Computed values

Within rev-vdW-DF2, the band of the antisymmetric Ir-O stretch of O bonded to three Ir (8 modes per cell) on Ir(111), with a quarter layer of O in fcc hollows (2×2) (simulation cell of 1.0 nm²) (remark: not checked against measurements) is found to have a per-cell infrared absorption intensity for light polarized normal to the surface of 0.0 km/mol.
Within ωB97M-V//ωB97X-D3(BJ), the gas-phase dissociation InMe3(SMe2)⁺ → InMe2(SMe2)⁺ + CH3 (remark: not checked against measurements) is found to have a dissociation energy at 0 K of 0.42 eV.
Within RPBE, a twofold-coordinated N with a dangling bond (bonded to two Si) near Si$_{3}$N$_{4}$/GaN interfaces on polar GaN faces (2.7 Å into the amorphous Si3N4 from interface 1, the Ga face, (0001), of GaN against Si3N4, total charge 0, reaction: N• + H2 → N-H + H) (remark: one path at one site in one model; the released atom ends up bonded, not free; not checked against measurements) is found to have a forward energy barrier of 0.24 eV, a backward barrier of 1.65 eV and a reaction energy of -1.42 eV.
solid Al2(C12H26N2O2)2(Me)2 (C12H26N2O2 has SMILES CN(C)CCN(CC(C)(C)[O-])CC(C)(C)[O-]) (molecular solid, space group: P21/c, formula units per primitive cell: 2) was studied in rev-vdW-DF2, where its Al-O bond length (avg.) equals 1.850 Å, its Al-C bond length (avg.) equals 1.983 Å, its Al-N bond length (avg.) equals 2.275 Å, its shortest intermolecular H···H distance equals 2.15 Å, its smallest intermolecular N–H separation equals 2.70 Å and its smallest intermolecular C–H separation equals 2.88 Å.
Pb-doped anatase TiO$_{2}$ with 1 Pb on the Ti sublattice and 2 H at interstitial sites per 8 f.u. (most stable arrangement identified, cell fully relaxed at 0 GPa) was studied in r²SCAN+rVV10 (remark: this method missed its lab check; these methods wrongly put other TiO2 phases below rutile), where its relative energy (rutile = 0) equals -75.8 meV per formula unit.
Within PBE0-D3(BJ)//ωB97X-D3(BJ), gaseous Ni(CO)3(PF3) (name: tricarbonyl(trifluorophosphine)nickel) (remark: not checked against measurements; the double hybrid and the other functionals disagree) is found to have a vertical ionization energy of 8.74 eV and an adiabatic IE of 8.13 eV.
Al on Zn's site next to a vacancy of Zn in wurtzite ZnO (P63mc) (charge +1, spin 1, about Cs symmetry, nucleus: O with 4 Zn at 1.95 to 1.99 Å, 3.02 Å from the atom with the most spin, mean of 2 alike) was studied in PBEsol on HSE06 geometries, where its isotropic ¹⁷O hyperfine constant A$_{iso}$ equals -0.89 MHz, its uniaxial hyperfine constant b of the oxygen-17 nucleus (A∥ = a + 2b) equals -3.66 MHz, its ¹⁷O C$_{Q}$ equals -0.57 MHz and its spin density integrated over the atom's Voronoi cell equals 0.047 electrons.
Si on Al's site in α-Al2O3 (R-3c) (charge +1, no free-carrier scattering, 1e20 defects/cm³, 300 K, relaxation-time approximation) was studied in r²SCAN + T-matrix and Boltzmann transport (remark: this method missed its lab check on dopants that give free carriers; the defect's scattering is probably a little low), where its ν at 50% cumulative κ$_{L}$ equals 4.8 THz and its phonon mean free path (MFP) at which cumulative κ reaches 50% of the total equals 55 nm.
Within rev-vdW-DF2, Ru(0001) with adsorbed CCHCHO is found to have a nearest surface Ru distance from adsorbate C of 1.99 Å, a nearest surface Ru distance from adsorbate O of 2.09 Å, a d$_{max}$(C-C) within the adsorbate of 1.44 Å, a d$_{max}$(C-H) within the adsorbate of 1.11 Å and a d(C–O) in the adsorbate of 1.27 Å.
One Cl2 molecule in amorphous SiC:H dielectric whose H atomic fraction is 42% (represented by Si$_{40}$C$_{44}$H$_{60}$) was studied in PBE0-D3(BJ) on r²SCAN+rVV10 geometries (remark: not checked against measurements; the glass is a bond-switching model; for the intact gas, which may also react with the glass), where its dissolution energy at the most favourable site (referenced to the free gas, negative for binding, 3-cell median) equals -0.17 eV.
The reaction C2F3O* → CF3* + CO* at a full inhibitor layer of CF3COOH (bound by CF3COOH → C2OF3* + O* + ½ H2; 3.4 per nm²) on W (110), bare (supercell area of 1.48 nm²) was studied in r²SCAN+rVV10 (remark: this method missed its lab check on layers' densities and losses; the products may lie far above their lowest places), where its reaction energy with products adsorbed equals 1.11 eV.
Within ωB97X-D3(BJ), gaseous PhCN⁺ (doublet, cation of: benzonitrile) is found to have a Hirshfeld atomic charge of N of -0.06 e, a Hirshfeld charge on each C atom that bears no H of 0.13 e, an algebraically smallest Hirshfeld charge of an individual CH moiety of 0.13 e, a most positive Hirshfeld charge on a single CH group of 0.23 e, a spin population (Hirshfeld) of the nitrogen atom of 0.25 and a lowest Hirshfeld spin population on one C atom that bears no H of -0.03.
Within r2SCAN, substitutional Cl at the O site in amorphous InGaZnO$_{4}$ quenched at 3 K/ps (charge +1, as a chloride ion, with Cl bonded to Zn at 2.45 Å, In at 2.47 Å, Zn at 2.52 Å, In at 2.59 Å) (remark: a learned potential made the glass) is found to have a highest local vibrational mode frequency of the defect (harmonic, frozen host) of 325 1/cm and a QTAIM charge of that Cl atom of -0.64 e.
out-diffusion of oxygen at the (110) face of tantalum (O coverage 1.6 nm⁻², lowest-energy subsurface site (depth ≤ 2.15 Å) → lowest-energy adsorption site) was studied in rev-vdW-DF2 + harmonic transition-state theory, where its log₁₀(k/s⁻¹) at 200 °C equals 11.1, its log₁₀(k/s⁻¹) at 300 °C equals 11.4 and its log₁₀(k/s⁻¹) at 400 °C equals 11.6.
Within optB88-vdW//rev-vdW-DF2, AlH2(EtCp) adsorbed on Al-terminated RuAl(100) (remark: the same calculation in rev-vdW-DF2 missed its lab check on binding energies) is found to have a harmonic Gibbs free energy of adsorption at 10 Pa and 200 °C of -1.18 eV, a harmonic Gibbs free energy of adsorption at 10 Pa and 300 °C of -0.88 eV and a harmonic Gibbs free energy of adsorption at 10 Pa and 400 °C of -0.58 eV.
Within r²SCAN+rVV10 + harmonic transition-state theory, an O vacancy near the interface of an amorphous HfO$_{2}$ layer on a WSe$_{2}$ monolayer (3.2 Å into the amorphous HfO2 from interface 1, total charge +1, reaction: H in the O vacancy → the vacancy + H on a nearby anion) (remark: one path at one site in one model; an end point may not be fully relaxed; only H's modes are counted; no tunnelling; not checked against measurements) is found to have a forward-rate isotope ratio, H over D, at T = 125 °C of 0.7, a forward-rate isotope ratio, H over D, at T = 400 °C of 0.9, a reverse-rate isotope ratio, H over D, at T = 125 °C of 1.5 and a reverse-rate isotope ratio, H over D, at T = 400 °C of 1.4.
the Si-N cleavage reaction in silicon nitride wet etching by aqueous OH⁻ (model cluster Si(NH$_{2}$)$_{3}$-NHSi(NH$_{2}$)$_{3}$) (3 extra explicit H2O, [etchant] = 1 M, associative pathway) was studied in LC-ωPBE-D3(BJ)/SMD//B3LYP-D4 (remark: this method missed its lab check), where its ΔG(separated reactants → reactant complex) at 25 °C equals 26.8 kJ mol⁻¹, its relative Gibbs energy of TS1 (Si-O formation, 25 °C, separated reactants taken as zero) equals 77.6 kJ mol⁻¹, its G(first intermediate, adduct) − G(separated reactants) at 25 °C equals 49.9 kJ mol⁻¹, its second-intermediate free energy referenced to the free reactants (adduct, 25 °C) equals 24.6 kJ mol⁻¹, its G$_{rel}$ of the 3rd TS (H transfer, T = 25 °C, zero at separated reactants) equals 57.6 kJ mol⁻¹ and its relative free energy ΔG of the adduct INT3 at 25 °C with the separated reactants as reference equals 58.3 kJ mol⁻¹.
Within r²SCAN+rVV10 + harmonic transition-state theory on rescaled r²SCAN geometries and vibrations, interstitial S (S$_{i}$) diffusion in palladium (Fm$\bar{3}$m) (S$_{2}$ atmosphere at 1 bar, treated as a dilute solid solution with no compound precipitation) (remark: not checked against measurements; run without spin, though r2SCAN would give the crystal moments) is found to have a log10 P (permeability in atoms/m/s, T = 800 °C) of 14.7.
Within PBE0-D3(BJ)//ωB97X-D3(BJ), the gas-phase ion-pair formation e⁻ + nOctSH → CH3CH2CH2CH2CH2CH2CH2⁺ (rearranged) + CH2SH⁻ + e⁻ (parent molecule: 1-octanethiol) (remark: not checked against measurements) is found to have a minimum energy thermochemically required for the reaction at 0 K of 9.73 eV.
the gas-phase ion-pair formation e⁻ + WOCl4(NHMe2) → WOCl4⁻ + HNMe2⁺ + e⁻ was studied in r²SCAN-D4//ωB97X-D3(BJ) (remark: not checked against measurements), where its minimum energy thermochemically required for the reaction at 0 K equals 5.57 eV.
Within r²SCAN on r²SCAN+rVV10 geometries, a free-standing ZrO$_{2}$ slab (parent phase: polar orthorhombic Pca21, orientation: (001), cation layers: 6) (polar axis c, 1×2 cell, with 2 × (OH⁻ added on the positive face and H⁺ added on the negative face), doped with 2 N for O and 1 O vacancy per 53 Å² cell, dopants in the outermost cation layer at the polarization's positive face) (remark: not checked against measurements; includes a lasting rearrangement of the host) is found to have an E$_{sol}$ (NH$_{3}$ in, H$_{2}$O out) of 2.091 eV per N.
HfI4 adsorbed on a full inhibitor layer of ethanol (bound by EtOH → C2H5O* + ½ H2; 4.7 per nm²) on Cu (111), bare (supercell area 1.48 nm², p$_{gas}$ = 10 Pa) was studied in transition-state theory on r²SCAN+rVV10 (remark: not checked against measurements; with estimated vibrations), where its log10 θ$_{eq}$ of the intact molecule at 250 °C, neglecting reactions equals -10.5.
Within transition-state theory on HSE06-D3(BJ)//r²SCAN+rVV10 with a ωB97M-V cluster correction, the reaction SiH3Cl(g) → SiH2Cl* + H* (dissociative adsorption) at two bonded surface atoms (bare Ge and bare Ge) on H-covered Ge(110) surface, apart from the reacting sites (surface supercell of 1.36 nm²) (remark: r2SCAN+rVV10 missed its lab check on barriers) is found to have a base-10 logarithm of the per-site rate (s⁻¹, per free site) of barrier crossing from the gas at 1 Torr and 300 °C of -1.9, a base-10 logarithm of the per-site rate (s⁻¹, per free site) of barrier crossing from the gas at 1 Torr and 400 °C of -1.4, a base-10 logarithm of the per-site rate (s⁻¹, per free site) of barrier crossing from the gas at 1 Torr and 500 °C of -1.0, a log10 of the rate constant in s⁻¹ from the adsorbed state at 300 °C of 5.2, a log10 of the rate constant in s⁻¹ from the adsorbed state at 400 °C of 6.2 and a log10 of the rate constant in s⁻¹ from the adsorbed state at 500 °C of 6.9.
Within r2SCAN, a Ga atom (bonded to 4 O; 1.81 Å from the defect) at an O vacancy (charge 0; the missing O was bonded to 3 In and 1 Ga; nearest metals Ga at 1.8 Å, In at 1.8 Å, In at 2.2 Å, In at 2.5 Å and Ga at 3.3 Å) in a-In-Ga-O (cation ratio In:Ga = 1:1) (remark: not checked against measurements; a learned potential made the glass; with the core hole its sign may differ) is found to have an initial-state ΔBE(Ga 1s) vs. the Ga mean in the defect-free film of 0.56 eV and a Ga 1s binding energy shift in the initial-state approximation, relative to the same atom without the defect of 0.28 eV.
Within RPBE//rev-vdW-DF2, the elementary step SiHF$_{3}$* + * → SiHF$_{2}$* + F* on C54-TiSi$_{2}$(111) with Si termination (remark: not checked against measurements; a pose with a barely broken bond is lower) is found to have a Δ$_{r}$E for separately adsorbed species of 0.27 eV.
Within LDA, wurtzite AlN with O on 6.25% of the anion sites and compensating vacancies on 2.08% of the cation sites ((0001) film at -1% biaxial strain, Al47N45O3 cell, single domain) (remark: not checked against measurements) is found to have a second-order elastic constant C11 of 395 GPa, a second-order elastic constant C12 of 152 GPa, a second-order elastic constant C13 of 111 GPa, a second-order elastic constant C33 of 380 GPa and a second-order elastic constant C44 of 107 GPa.
Within r²SCAN + spin-orbit coupling + Boltzmann transport with a constant mean free path, Re$_{2}$C (P6$_{3}$/mmc) (cell and coordinates from the r²SCAN meta-GGA) (remark: the same calculation in r2SCAN missed its lab check; so anisotropic that a polycrystal's value can lie far from the mean) is found to have an initial slope dρ_H/dB of the ordinary Hall resistivity for B ∥ a at 295 K (negative if electron-like) of 0.629 ×10⁻¹⁰ m³/C, a R$_{H}$ (ordinary, B → 0, B ∥ c, T = 295 K, negative if electron-like) of -2.41 ×10⁻¹⁰ m³/C and a directional mean of the ordinary Hall coefficient for ω$_{cτ}$ ≪ 1 at 295 K (R$_{H}$ < 0 for electrons) of -0.384 ×10⁻¹⁰ m³/C.
layered hexagonal Al$_{0.75}$Sc$_{0.25}$N alloyed with La (16.7% of the cation sublattice), flat layers imposed (in-plane lattice fixed to that of wurtzite (0001) at 0% biaxial strain, one Al$_{28}$Sc$_{12}$La$_{8}$N$_{48}$ special quasirandom structure) was studied in r²SCAN+rVV10, where its mean Bader net atomic charge on aluminum equals 2.48 e, its mean Bader net atomic charge on lanthanum equals 1.77 e, its mean Bader net atomic charge on scandium equals 1.85 e and its mean Bader net atomic charge on nitrogen equals -2.21 e.
gaseous MoCp2Me2 (name: bis(cyclopentadienyl)dimethylmolybdenum) was studied in binary-encounter-Bethe (BEB) theory on Hartree-Fock orbitals with an ωB97M-V threshold (remark: not checked against measurements; Hartree-Fock's electronic state may differ from DFT's), where its peak value of the total electron ionisation cross-section Q$_{ion}$ equals 34.1 Å² and its electron energy E$_{max}$ at peak ionization cross section equals 72 eV.
A loss peak (mostly the Si-H stretch of SiH bonded to three Si) in the infrared difference spectrum (after less before, reacting groups only, field normal to the surface, 20 cm-1 line width) of the step Si-H* + HfBr4 → Si-HfBr3* + HBr on H-terminated Si(100)-(2×1) (one H per dimer atom) (simulation cell of 1.2 nm²) was studied in r²SCAN+rVV10 (remark: not checked against measurements; this method's intensities are noisy on Si and Ge, and weak ones by twofold or more; the product may have lower forms), where its per-cell reduction in infrared intensity I$_{IR}$, from peak height as a single-line equivalent equals 36 km/mol.
ZrO$_{2}$ in the monoclinic P21/c structure, Y content 6.25% of cation sites, oxygen-vacancy content 1.56% compensating and 1.56% uncompensated, per oxygen site (σ = 0, single SQS configuration, Zr$_{30}$Y$_{2}$O$_{62}$) was studied in r²SCAN+rVV10, where its effective coordination number of yttrium equals 6.8, its mean bond distance of Y to its bonded neighbours equals 2.270 Å, its effective coordination number of zirconium equals 6.5, its mean bond distance of Zr to its bonded neighbours equals 2.137 Å, its effective coordination number of oxygen equals 3.4 and its mean bond distance of O to its bonded neighbours equals 2.144 Å.
Within r²SCAN ΔSCF on HSE06 geometries, an O atom (bonded to 1 Ga at 1.89 Å, 2 Zn at 2.05 to 2.06 Å and 1 In at 2.29 Å; 2.5 Å from the defect's centre; 5.7 Å into the amorphous InGaZnO4 from the interface) at an O vacancy (charge 0; 6.4 Å into the amorphous InGaZnO4 from the interface) in a stack of Al$_{2}$O$_{3}$ on InGaZnO$_{4}$ (both amorphous) (remark: atoms' shifts narrowly missed their lab check; one small model of the interface) is found to have a ΔBE(O 1s) vs. the interior mean of defect-free amorphous InGaZnO$_{4}$ of 0.06 eV.